Simulation summary

We ran HSE06 on RbCsPdC2 in P3m1 and found that its calculated bandgap is 2.54 eV.

We ran PET-MAD-S 1.6 (machine-learned potential) on Cu7AgP4 in P-43m, no. 215 and found that its Voigt–Reuss–Hill shear modulus is 34.06 GPa, its E_VRH is 93.11 GPa, its highest zone-center phonon frequency of the computed cell is 352.9 cm-1, its energy relative to the composition-weighted average of Cu2P and Ag2P in their Fm-3m forms is 33.72 meV atom⁻¹, its Poisson's ratio νH in the Hill approximation is 0.367 and its longitudinal sound speed in the polycrystalline material is 4.944 km s⁻¹.

When Zr2TiPt in P4/mmm, no. 123 (lattice fixed to that of Zr2TiNi) is calculated with r2SCAN+rVV10, the density of states within about 0.2 eV of the Fermi energy is 0.867 states/eV per atom and the avg. Fermi velocity vF is 3.034 10⁵ m/s.

We ran r2SCAN on Zr2Ti2PbAs in I4mm, no. 107 and found that its E_form is -0.66 eV/atom.

We ran PBEsol on BaMgAu2Sn in I-4m2, no. 119 (remark: without LO-TO splitting) and found that its highest phonon wavenumber at q = 0 (without LO–TO splitting) is 208 cm-1.

When CaOF in C2/m, no. 12 is calculated with SevenNet-0 (machine-learned potential) (remark: without LO-TO splitting), the highest phonon wavenumber at q = 0 (without LO–TO splitting) is 752 cm-1.

When V2S3 in R-3c (at 4 GPa) is calculated with PBEsol, the atomic volume is 14.5 Å3/atom.

We ran BEEF-vdW on NiGa2S4 in C2/m, no. 12 and found that its E_form is -0.61 eV/atom.